DFT results

Formula	System	Method	Remark	Nuclear quadrupole coupling constant C_Q of ¹⁷O [MHz]
amorphous InGaZnO4 with a low mass density of 5.24 g cm⁻³	O atom (bonded to 2 In, 1 Ga and 1 Zn at 1.92 to 2.18 Å), quenched sample no. 7, free of defects	r2SCAN with semicore states	such values missed their lab check; a learned potential made the glass	2.67